Q: What does r2SCAN+rVV10//rev-vdW-DF2 give for the reaction Ru(acac)2(CO)2* → Ru(acac)2(CO)* + CO* on Ru(0001) (acac: acetylacetonate) (remark: this method puts whole depositions too far uphill)?
A: The reaction energy (each species adsorbed separately) is -1.51 eV.